According to DFT-r2SCAN, In2AlAsSb2 in F222 has a cell length a of 3.125 Å, a b lattice parameter of 7.884 Å, a c of 24.01 Å, a ρ_calc of 6.458 g/cm3, an average nearest-neighbor distance ⟨dNN⟩ of 2.820 Å and a shortest In nearest-neighbour distance of 2.839 Å.